Calculations on C13H14F3NO3 [P21] with r²SCAN+rVV10 shifted to the HSE06 gap yield a direct absorption edge (α = 1 μm⁻¹) of 4.86 eV, a calculated energy difference ΔE (absorption onset minus band gap) of 0.02 eV, a direct absorption edge (α = 10 μm⁻¹) of 5.09 eV, a direct absorption coefficient at 589 nm of 0.00 per μm and a theoretical maximum power conversion efficiency of a 0.5 μm thick solar cell from direct absorption of 0.0 %.
With r²SCAN+rVV10 shifted to the HSE06 gap, we obtain for AcI<sub>2</sub>F [R3m] a direct absorption edge (α = 1 μm⁻¹) of 4.36 eV, a calculated energy difference ΔE (absorption onset minus band gap) of 0.08 eV, a direct absorption edge (α = 10 μm⁻¹) of 5.30 eV, a direct absorption coefficient at 589 nm of 0.00 per μm and a theoretical maximum power conversion efficiency of a 0.5 μm thick solar cell from direct absorption of 0.0 %.
Calculations on Rb<sub>2</sub>LiVO<sub>4</sub> [Cmc2<sub>1</sub>] with r²SCAN shifted to the HSE06 gap yield a direct absorption edge (α = 1 μm⁻¹) of 5.68 eV, a calculated energy difference ΔE (absorption onset minus band gap) of 0.06 eV, a direct absorption edge (α = 10 μm⁻¹) of 5.77 eV, a direct absorption coefficient at 589 nm of 0.00 per μm and a theoretical maximum power conversion efficiency of a 0.5 μm thick solar cell from direct absorption of 0.0 %.
With r²SCAN+U shifted to the HSE06 gap, we obtain for KFeGaF<sub>6</sub> [C2/c] a direct absorption edge (α = 1 μm⁻¹) of 7.24 eV, a calculated energy difference ΔE (absorption onset minus band gap) of 3.55 eV, a direct absorption edge (α = 10 μm⁻¹) of 8.18 eV, a direct absorption coefficient at 589 nm of 0.00 per μm and a theoretical maximum power conversion efficiency of a 0.5 μm thick solar cell from direct absorption of 0.0 %.
Calculations on KPmIn2I6 [R3] with r²SCAN+rVV10 shifted to the HSE06 gap (remark: 4f levels left out) yield a direct absorption edge (α = 1 μm⁻¹) of 3.13 eV, a calculated energy difference ΔE (absorption onset minus band gap) of 0.10 eV, a direct absorption edge (α = 10 μm⁻¹) of 3.34 eV, a direct absorption coefficient at 589 nm of 0.00 per μm and a theoretical maximum power conversion efficiency of a 0.5 μm thick solar cell from direct absorption of 3.1 %.
Calculations on NdNpO<sub>2</sub>I<sub>2</sub> [P4mm] with r²SCAN+rVV10 shifted to the HSE06 gap (remark: 4f levels left out) yield a direct absorption edge (α = 1 μm⁻¹) of 3.31 eV, a calculated energy difference ΔE (absorption onset minus band gap) of 0.20 eV, a direct absorption edge (α = 10 μm⁻¹) of 4.12 eV, a direct absorption coefficient at 589 nm of 0.00 per μm and a theoretical maximum power conversion efficiency of a 0.5 μm thick solar cell from direct absorption of 2.0 %.
Calculations on Bi<sub>6</sub>PuO<sub>12</sub> [R-3] with r²SCAN shifted to the HSE06 gap yield a direct absorption edge (α = 1 μm⁻¹) of 3.81 eV, a calculated energy difference ΔE (absorption onset minus band gap) of 0.61 eV, a direct absorption edge (α = 10 μm⁻¹) of 4.70 eV, a direct absorption coefficient at 589 nm of 0.00 per μm and a theoretical maximum power conversion efficiency of a 0.5 μm thick solar cell from direct absorption of 0.4 %.
Calculations on Ra<sub>3</sub>Sc<sub>2</sub>O<sub>5</sub>F<sub>2</sub> [I4/mmm] with r²SCAN shifted to the HSE06 gap yield a direct absorption edge (α = 1 μm⁻¹) of 5.16 eV, a calculated energy difference ΔE (absorption onset minus band gap) of 0.32 eV, a direct absorption edge (α = 10 μm⁻¹) of 5.78 eV, a direct absorption coefficient at 589 nm of 0.00 per μm and a theoretical maximum power conversion efficiency of a 0.5 μm thick solar cell from direct absorption of 0.0 %.
Calculations on C<sub>9</sub>H<sub>12</sub>N<sub>2</sub>O<sub>7</sub>S [P-1] with r²SCAN+rVV10 shifted to the HSE06 gap yield a direct absorption edge (α = 1 μm⁻¹) of 4.30 eV, a calculated energy difference ΔE (absorption onset minus band gap) of 0.25 eV, a direct absorption edge (α = 10 μm⁻¹) of 4.34 eV, a direct absorption coefficient at 589 nm of 0.00 per μm and a theoretical maximum power conversion efficiency of a 0.5 μm thick solar cell from direct absorption of 0.0 %.
Calculations on C6H4AgN3O3 [P21/c] with r²SCAN+rVV10 shifted to the HSE06 gap yield a direct absorption edge (α = 1 μm⁻¹) of 3.72 eV, a calculated energy difference ΔE (absorption onset minus band gap) of 0.03 eV, a direct absorption edge (α = 10 μm⁻¹) of 4.57 eV, a direct absorption coefficient at 589 nm of 0.00 per μm and a theoretical maximum power conversion efficiency of a 0.5 μm thick solar cell from direct absorption of 0.5 %.
Calculations on K<sub>2</sub>Al(CO<sub>3</sub>)(PO<sub>4</sub>) [P2<sub>1</sub>/m] with r²SCAN shifted to the HSE06 gap yield a direct absorption edge (α = 1 μm⁻¹) of 7.94 eV, a calculated energy difference ΔE (absorption onset minus band gap) of 1.00 eV, a direct absorption edge (α = 10 μm⁻¹) of 8.90 eV, a direct absorption coefficient at 589 nm of 0.00 per μm and a theoretical maximum power conversion efficiency of a 0.5 μm thick solar cell from direct absorption of 0.0 %.
Calculations on CdC12N2H10Br2 [P-1] with r²SCAN+rVV10 shifted to the HSE06 gap yield a direct absorption edge (α = 1 μm⁻¹) of 3.19 eV, a calculated energy difference ΔE (absorption onset minus band gap) of 0.00 eV, a direct absorption edge (α = 10 μm⁻¹) of 3.25 eV, a direct absorption coefficient at 589 nm of 0.00 per μm and a theoretical maximum power conversion efficiency of a 0.5 μm thick solar cell from direct absorption of 2.9 %.
With r²SCAN+rVV10 shifted to the HSE06 gap, we obtain for C10H12N2 [Cc] a direct absorption edge (α = 1 μm⁻¹) of 3.84 eV, a calculated energy difference ΔE (absorption onset minus band gap) of 0.00 eV, a direct absorption edge (α = 10 μm⁻¹) of 3.92 eV, a direct absorption coefficient at 589 nm of 0.00 per μm and a theoretical maximum power conversion efficiency of a 0.5 μm thick solar cell from direct absorption of 0.2 %.
Calculations on dilithium hydroxide chloride [Pnma] with r²SCAN shifted to the HSE06 gap yield a direct absorption edge (α = 1 μm⁻¹) of 6.94 eV, a calculated energy difference ΔE (absorption onset minus band gap) of 0.05 eV, a direct absorption edge (α = 10 μm⁻¹) of 7.79 eV, a direct absorption coefficient at 589 nm of 0.00 per μm and a theoretical maximum power conversion efficiency of a 0.5 μm thick solar cell from direct absorption of 0.0 %.
Calculations on Na<sub>3</sub>Sc<sub>2</sub>(BO<sub>3</sub>)<sub>3</sub> [R-3c] with r²SCAN shifted to the HSE06 gap yield a direct absorption edge (α = 1 μm⁻¹) of 6.39 eV, a calculated energy difference ΔE (absorption onset minus band gap) of 1.00 eV, a direct absorption edge (α = 10 μm⁻¹) of 6.76 eV, a direct absorption coefficient at 589 nm of 0.00 per μm and a theoretical maximum power conversion efficiency of a 0.5 μm thick solar cell from direct absorption of 0.0 %.
Calculations on Sr(OH)<sub>2</sub>·H<sub>2</sub>O [Pmc2<sub>1</sub>] with r²SCAN+rVV10 shifted to the HSE06 gap yield a direct absorption edge (α = 1 μm⁻¹) of 6.46 eV, a calculated energy difference ΔE (absorption onset minus band gap) of 0.13 eV, a direct absorption edge (α = 10 μm⁻¹) of 7.71 eV, a direct absorption coefficient at 589 nm of 0.00 per μm and a theoretical maximum power conversion efficiency of a 0.5 μm thick solar cell from direct absorption of 0.0 %.
With r²SCAN shifted to the HSE06 gap, we obtain for Ga<sub>2</sub>GeO<sub>4</sub> [Ama2] a direct absorption edge (α = 1 μm⁻¹) of 4.73 eV, a calculated energy difference ΔE (absorption onset minus band gap) of 0.08 eV, a direct absorption edge (α = 10 μm⁻¹) of 4.80 eV, a direct absorption coefficient at 589 nm of 0.00 per μm and a theoretical maximum power conversion efficiency of a 0.5 μm thick solar cell from direct absorption of 0.0 %.
With r²SCAN+rVV10 shifted to the HSE06 gap, we obtain for RbGdP<sub>2</sub>S<sub>6</sub> [P-1] a direct absorption edge (α = 1 μm⁻¹) of 3.60 eV, a calculated energy difference ΔE (absorption onset minus band gap) of 0.21 eV, a direct absorption edge (α = 10 μm⁻¹) of 4.33 eV, a direct absorption coefficient at 589 nm of 0.00 per μm and a theoretical maximum power conversion efficiency of a 0.5 μm thick solar cell from direct absorption of 0.8 %.
With r²SCAN+rVV10 shifted to the HSE06 gap, we obtain for K3Tb2BiTe6 [C2/m] (remark: 4f levels left out) a direct absorption edge (α = 1 μm⁻¹) of 2.93 eV, a calculated energy difference ΔE (absorption onset minus band gap) of 0.29 eV, a direct absorption edge (α = 10 μm⁻¹) of 2.95 eV, a direct absorption coefficient at 589 nm of 0.00 per μm and a theoretical maximum power conversion efficiency of a 0.5 μm thick solar cell from direct absorption of 4.8 %.
Calculations on scandium orthovanadate [Cmcm] with r²SCAN shifted to the HSE06 gap yield a direct absorption edge (α = 1 μm⁻¹) of 4.67 eV, a calculated energy difference ΔE (absorption onset minus band gap) of 0.04 eV, a direct absorption edge (α = 10 μm⁻¹) of 5.24 eV, a direct absorption coefficient at 589 nm of 0.00 per μm and a theoretical maximum power conversion efficiency of a 0.5 μm thick solar cell from direct absorption of 0.0 %.
With r²SCAN+U shifted to the HSE06 gap, we obtain for La<sub>2</sub>NiO<sub>3</sub>F<sub>2</sub> [Cccm] a direct absorption edge (α = 1 μm⁻¹) of 4.58 eV, a calculated energy difference ΔE (absorption onset minus band gap) of 0.19 eV, a direct absorption edge (α = 10 μm⁻¹) of 5.20 eV, a direct absorption coefficient at 589 nm of 0.00 per μm and a theoretical maximum power conversion efficiency of a 0.5 μm thick solar cell from direct absorption of 0.0 %.
With r²SCAN+rVV10 shifted to the HSE06 gap, we obtain for Pb3SnBr8 [R-3m] a direct absorption edge (α = 1 μm⁻¹) of 3.36 eV, a calculated energy difference ΔE (absorption onset minus band gap) of 0.48 eV, a direct absorption edge (α = 10 μm⁻¹) of 4.25 eV, a direct absorption coefficient at 589 nm of 0.00 per μm and a theoretical maximum power conversion efficiency of a 0.5 μm thick solar cell from direct absorption of 2.8 %.
With r²SCAN shifted to the HSE06 gap, we obtain for Na3H2I [Immm] a direct absorption edge (α = 1 μm⁻¹) of 5.05 eV, a calculated energy difference ΔE (absorption onset minus band gap) of 0.43 eV, a direct absorption edge (α = 10 μm⁻¹) of 5.41 eV, a direct absorption coefficient at 589 nm of 0.00 per μm and a theoretical maximum power conversion efficiency of a 0.5 μm thick solar cell from direct absorption of 0.0 %.
Calculations on olivine-type disodium tetrafluoroberyllate with r²SCAN shifted to the HSE06 gap yield a direct absorption edge (α = 1 μm⁻¹) of 9.42 eV, a calculated energy difference ΔE (absorption onset minus band gap) of 0.28 eV, a direct absorption edge (α = 10 μm⁻¹) of 9.90 eV, a direct absorption coefficient at 589 nm of 0.00 per μm and a theoretical maximum power conversion efficiency of a 0.5 μm thick solar cell from direct absorption of 0.0 %.
With r²SCAN shifted to the HSE06 gap, we obtain for Ti<sub>7</sub>Sn<sub>3</sub>O<sub>20</sub> [Cmmm] a direct absorption edge (α = 1 μm⁻¹) of 4.02 eV, a calculated energy difference ΔE (absorption onset minus band gap) of 0.72 eV, a direct absorption edge (α = 10 μm⁻¹) of 4.44 eV, a direct absorption coefficient at 589 nm of 0.00 per μm and a theoretical maximum power conversion efficiency of a 0.5 μm thick solar cell from direct absorption of 0.2 %.
Calculations on RbZn4Sb3O12 [R3] with r²SCAN shifted to the HSE06 gap yield a direct absorption edge (α = 1 μm⁻¹) of 3.87 eV, a calculated energy difference ΔE (absorption onset minus band gap) of 0.22 eV, a direct absorption edge (α = 10 μm⁻¹) of 4.85 eV, a direct absorption coefficient at 589 nm of 0.00 per μm and a theoretical maximum power conversion efficiency of a 0.5 μm thick solar cell from direct absorption of 0.1 %.
With r²SCAN shifted to the HSE06 gap, we obtain for Na<sub>3</sub>Y<sub>2</sub>(BO<sub>3</sub>)<sub>3</sub> [Amm2] a direct absorption edge (α = 1 μm⁻¹) of 6.36 eV, a calculated energy difference ΔE (absorption onset minus band gap) of 0.70 eV, a direct absorption edge (α = 10 μm⁻¹) of 7.35 eV, a direct absorption coefficient at 589 nm of 0.00 per μm and a theoretical maximum power conversion efficiency of a 0.5 μm thick solar cell from direct absorption of 0.0 %.
With r²SCAN shifted to the HSE06 gap, we obtain for Na2Li3CuO4 [C2/m] a direct absorption edge (α = 1 μm⁻¹) of 3.15 eV, a calculated energy difference ΔE (absorption onset minus band gap) of 0.58 eV, a direct absorption edge (α = 10 μm⁻¹) of 3.31 eV, a direct absorption coefficient at 589 nm of 0.00 per μm and a theoretical maximum power conversion efficiency of a 0.5 μm thick solar cell from direct absorption of 2.4 %.
Calculations on C20H19F [P-1] with r²SCAN+rVV10 shifted to the HSE06 gap yield a direct absorption edge (α = 1 μm⁻¹) of 3.93 eV, a calculated energy difference ΔE (absorption onset minus band gap) of 0.06 eV, a direct absorption edge (α = 10 μm⁻¹) of 4.02 eV, a direct absorption coefficient at 589 nm of 0.00 per μm and a theoretical maximum power conversion efficiency of a 0.5 μm thick solar cell from direct absorption of 0.1 %.
Calculations on gamma-YPS [P2<sub>1</sub>/c] with r²SCAN shifted to the HSE06 gap yield a direct absorption edge (α = 1 μm⁻¹) of 7.45 eV, a calculated energy difference ΔE (absorption onset minus band gap) of 0.72 eV, a direct absorption edge (α = 10 μm⁻¹) of 7.80 eV, a direct absorption coefficient at 589 nm of 0.00 per μm and a theoretical maximum power conversion efficiency of a 0.5 μm thick solar cell from direct absorption of 0.0 %.
With r²SCAN+U shifted to the HSE06 gap, we obtain for CsCeSn<sub>2</sub>Br<sub>8</sub> [P-1] a direct absorption edge (α = 1 μm⁻¹) of 4.46 eV, a calculated energy difference ΔE (absorption onset minus band gap) of 0.75 eV, a direct absorption edge (α = 10 μm⁻¹) of 5.26 eV, a direct absorption coefficient at 589 nm of 0.00 per μm and a theoretical maximum power conversion efficiency of a 0.5 μm thick solar cell from direct absorption of 0.0 %.
Calculations on K<sub>3</sub>Ce<sub>2</sub>AcS<sub>6</sub> [C2/m] with r²SCAN+rVV10 shifted to the HSE06 gap yield a direct absorption edge (α = 1 μm⁻¹) of 3.20 eV, a calculated energy difference ΔE (absorption onset minus band gap) of 0.03 eV, a direct absorption edge (α = 10 μm⁻¹) of 5.43 eV, a direct absorption coefficient at 589 nm of 0.00 per μm and a theoretical maximum power conversion efficiency of a 0.5 μm thick solar cell from direct absorption of 2.1 %.